Sn2Ge3SiN8 [#6] | PET-MAD-S 1.6 (machine-learned potential) | Debye temperature from elastic wave velocities 487.7 K
barium aluminum tantalate (Ba2AlTaO6) [#225] | DFT-r2SCAN | Debye temperature from elastic wave velocities 528.8 K
ordered Ga0.5Al0.5Sb [#10] | DFT-PBEsol | Debye temperature from elastic wave velocities 251.1 K
ordered Ga0.75Al0.25As [#156] | DFT-PBE | Debye temperature from elastic wave velocities 333.7 K
In2AlN3 [#119] | DFT-PBE | Debye temperature from elastic wave velocities 467.6 K
L12 FePd3 | DFT-PBEsol | Debye temperature from elastic wave velocities 366.8 K
CdZn2Se3 [#156] | DFT-PBE | Debye temperature from elastic wave velocities 229.4 K
Cd2ZnSe3 [#44] | DFT (LDA) | Debye temperature from elastic wave velocities 214.6 K
2H-carborundum, starting from the wurtzite structure | GFN1-xTB (tight binding) | Debye temperature from elastic wave velocities 987.4 K; vs lab value: SiC (phase not stated): Debye temperature = 1200 K (298 K)
InAlO3 [#148] | DFT-PBEsol | Debye temperature from elastic wave velocities 592.4 K
ordered CdSe0.5Te0.5 [#115] | bond-order (force field) | Debye temperature from elastic wave velocities 190.8 K
SiGe [P-6m2] | DFT (LDA) | Debye temperature from elastic wave velocities 452.0 K
In2PAs [P-4m2] | DFT-r2SCAN | Debye temperature from elastic wave velocities 273.6 K
palladium monosulfide (PdS) [#225] | MACE-MPA-0 (machine-learned potential) | Debye temperature from elastic wave velocities 258.1 K
4H-carbon | DFT (LDA) | Debye temperature from elastic wave velocities 2274 K; vs lab value: C (diamond, Fd-3m): Debye temperature = 2240 K (0 K)
ordered Sn0.5Ge0.5 [#194] | GFN1-xTB (tight binding) (remark: doubtful: it relaxed to a cell whose proportions differ from the given one's by over 8%) | Debye temperature from elastic wave velocities 249.4 K